Computed values

[Boltzmann equation in PET-MAD (on a structure that the potential relaxed and DFT didn't)] scheelite yttrium(III) phosphate, temperature: 600: direction-averaged lattice thermal conductivity at 600 K from the phonon BTE with a machine-learning interatomic potential = 4.60 W/mK, lattice thermal conductivity along the most conductive direction at 600 K from the Boltzmann transport equation with a machine-learned potential = 5.30 W/mK, lowest directional lattice thermal conductivity at 600 K from the Boltzmann transport equation with a machine-learning interatomic potential = 3.10 W/mK, lattice thermal conductivity anisotropy ratio κ_max/κ_min at 600 K (BTE, machine-learned potential) = 1.73, average lattice thermal conductivity without isotope scattering at 600 K from the Boltzmann transport equation with a machine-learned interatomic potential = 4.60 W/mK, average fractional linewidth Γ/ω at T = 600 K from the phonon BTE with an ML potential = 2.2 %
[Boltzmann equation in PET-MAD (on a structure that the potential relaxed and DFT didn't)] cotunnite-type zirconium(IV) oxide (space group Pnma), temperature: 600: direction-averaged lattice thermal conductivity at 600 K from the phonon BTE with a machine-learning interatomic potential = 3.70 W/mK, lattice thermal conductivity along the most conductive direction at 600 K from the Boltzmann transport equation with a machine-learned potential = 4.30 W/mK, lowest directional lattice thermal conductivity at 600 K from the Boltzmann transport equation with a machine-learning interatomic potential = 3.20 W/mK, lattice thermal conductivity anisotropy ratio κ_max/κ_min at 600 K (BTE, machine-learned potential) = 1.34, average lattice thermal conductivity without isotope scattering at 600 K from the Boltzmann transport equation with a machine-learned interatomic potential = 3.80 W/mK, average fractional linewidth Γ/ω at T = 600 K from the phonon BTE with an ML potential = 5.5 %
[Boltzmann equation in PET-MAD, on a structure that the potential relaxed and DFT didn't] CaBe2V2O8 (space group P-3), temperature: 600: direction-averaged lattice thermal conductivity at 600 K from the phonon BTE with a machine-learning interatomic potential = 4.12 W/mK, lattice thermal conductivity along the most conductive direction at 600 K from the Boltzmann transport equation with a machine-learned potential = 4.53 W/mK, lowest directional lattice thermal conductivity at 600 K from the Boltzmann transport equation with a machine-learning interatomic potential = 3.28 W/mK, lattice thermal conductivity anisotropy ratio κ_max/κ_min at 600 K (BTE, machine-learned potential) = 1.38, average lattice thermal conductivity without isotope scattering at 600 K from the Boltzmann transport equation with a machine-learned interatomic potential = 4.12 W/mK, average fractional linewidth Γ/ω at T = 600 K from the phonon BTE with an ML potential = 3.1 %
[Boltzmann equation in PET-MAD (on a structure that the potential relaxed and DFT didn't)] Nb₃YO₆ (space group P6̄2m), temperature: 600: direction-averaged lattice thermal conductivity at 600 K from the phonon BTE with a machine-learning interatomic potential = 13.40 W/mK, lattice thermal conductivity along the most conductive direction at 600 K from the Boltzmann transport equation with a machine-learned potential = 16.10 W/mK, lowest directional lattice thermal conductivity at 600 K from the Boltzmann transport equation with a machine-learning interatomic potential = 7.90 W/mK, lattice thermal conductivity anisotropy ratio κ_max/κ_min at 600 K (BTE, machine-learned potential) = 2.03, average lattice thermal conductivity without isotope scattering at 600 K from the Boltzmann transport equation with a machine-learned interatomic potential = 13.40 W/mK, average fractional linewidth Γ/ω at T = 600 K from the phonon BTE with an ML potential = 1.1 %
[Boltzmann equation in PET-MAD (on a structure that the potential relaxed and DFT didn't)] lanthanum strontium aluminate (SrLaAlO₄) (space group I4mm), temperature: 600: direction-averaged lattice thermal conductivity at 600 K from the phonon BTE with a machine-learning interatomic potential = 4.10 W/mK, lattice thermal conductivity along the most conductive direction at 600 K from the Boltzmann transport equation with a machine-learned potential = 4.70 W/mK, lowest directional lattice thermal conductivity at 600 K from the Boltzmann transport equation with a machine-learning interatomic potential = 2.70 W/mK, lattice thermal conductivity anisotropy ratio κ_max/κ_min at 600 K (BTE, machine-learned potential) = 1.74, average lattice thermal conductivity without isotope scattering at 600 K from the Boltzmann transport equation with a machine-learned interatomic potential = 4.10 W/mK, average fractional linewidth Γ/ω at T = 600 K from the phonon BTE with an ML potential = 5.6 %